Calculated properties

formula, symmetry, case, theory, remark, surface energy γ [J m-2], expt.
rhombohedral RbLi2InCl6, R-3, "(11-20) surface plane, film thickness 12.7 Å", r²SCAN+rVV10, -, 0.30, -
orthorhombic cesium calcium bromide, Cmcm, "(100) surface plane, film thickness 8.6 Å", hybrid DFT (HSE06), -, 0.26, -
tetragonal BaMgBiF, P4/nmm, "(100) surface plane, film thickness 7.0 Å", PBEsol+D3, doubtful: it includes the strain energy of another functional's geometry, 0.86, -
trigonal CsHgBiF6, P312, "(11-20) surface plane, film thickness 9.4 Å", hybrid DFT (HSE06), -, 0.15, -
tetragonal Nb3Al2, P4/mbm, "(100) surface plane, film thickness 13.9 Å", HSE12s, doubtful: it includes the strain energy of another functional's geometry, 2.80, -
W3Mo, I4/mmm, "(100) surface, 8.9 Å film", DFT (PBEsol), -, 3.46, -
monoclinic TaW5, C2/m, "(110) surface plane, film thickness 12.0 Å", DFT (r2SCAN), -, 4.00, -
tetragonal Ta3MnRu2, P4/mmm, "(110) surface plane, film thickness 4.3 Å", DFT (PBEsol), -, 2.61, -
tetragonal Ta5Mo4, I4/mmm, "(110) surface plane, film thickness 13.6 Å", DFT (PBEsol), -, 2.86, -
YAgAl, P-62m, "(10-10) surface, 18.6 Å film", WC, doubtful: it includes the strain energy of another functional's geometry, 1.52, -
Nb8Fe, Fmmm, "(001) surface, 13.6 Å film", DFT (PBEsol), -, 2.50, -
rhombohedral Mg2Zn3SSe4, R3m, "(11-20) surface plane, film thickness 4.0 Å", DFT (PBEsol), -, 0.34, -
cubic Ni8N, Fm-3m, "(111) surface plane, film thickness 16.4 Å", DFT (r2SCAN), -, 2.11, -
monoclinic Li2CaI4, C2/m, "(110) surface plane, film thickness 8.6 Å", hybrid DFT (HSE06), -, 0.16, -
monoclinic Zr3Ti2TaN6, C2/m, "(010) surface plane, film thickness 14.0 Å", DFT (r2SCAN), -, 2.60, -
rhombohedral MgTiN2, R-3m, "(11-20) surface plane, film thickness 13.5 Å", r²SCAN+D3(BJ)-ATM, -, 2.83, -
hexagonal RuAl6Si2, P-62m, "(10-10) surface plane, film thickness 11.7 Å", DFT (PBEsol), -, 1.01, -
orthorhombic HfTiNi2Si2, Pmn21, "(100) surface plane, film thickness 3.7 Å", SevenNet-0 (machine-learned potential), -, 1.93, -
rhombohedral RbCeSe2, R-3m, "(11-20) surface plane, film thickness 4.3 Å", CHGNet 0.3.0 (machine-learned potential), -, 0.33, -
monoclinic Cs2Cd2SPo2, C2/m, "(010) surface plane, film thickness 9.4 Å", hybrid DFT (HSE06), -, 0.24, -
monoclinic Zr2N2O, C2/m, "(100) surface plane, film thickness 9.5 Å", DFT (LDA), doubtful: it includes the strain energy of another functional's geometry, 1.21, -
tetragonal gallium phosphide, P42/mnm, "(001) surface plane, film thickness 3.8 Å", DFT (PBEsol), -, 0.68, "GaP (F-43m): surface energy = 0.94 J/m² ((110) face, fracture energy, fracture experiments)"
orthorhombic SrNi2ZnF8, Cmmm, "(010) surface plane, film thickness 10.5 Å", DFT (r2SCAN), -, 0.44, -
monoclinic Ta5Mo3, C2/m, "(010) surface plane, film thickness 6.4 Å", EAM (force field), -, 2.47, -
rhombohedral Ta7Mo, R-3m, "(11-20) surface plane, film thickness 4.6 Å", PET-OMat-S (machine-learned potential), -, 2.31, -
Y3NbRu4, P4/mmm, "(110) surface, 9.3 Å film", PET-OMat-S (machine-learned potential), -, 1.50, -
trigonal La2PdAl6, P-3m1, "(10-10) surface plane, film thickness 5.2 Å", DFT (r2SCAN), -, 0.95, -
monoclinic Au3GaSn, P21/m, "(100) surface plane, film thickness 10.9 Å", hybrid DFT (HSE06), doubtful: it includes the strain energy of another functional's geometry, 0.50, -
CaNi2Ga, P63/mmc, "(11-20) surface, 10.2 Å film", DFT (PBEsol), -, 1.46, -
tetragonal magnesium sulfate, I41/amd, "(100) surface plane, film thickness 9.9 Å", hybrid DFT (HSE06), -, 0.25, -
Ba4SbBr5, C2/m, "(110) surface, 9.5 Å film", DFT (r2SCAN), -, 0.26, -
monoclinic gadolinium scandate, P21/m, "(010) surface plane, film thickness 7.7 Å", MACE-MPA-0 (machine-learned potential), -, 1.04, -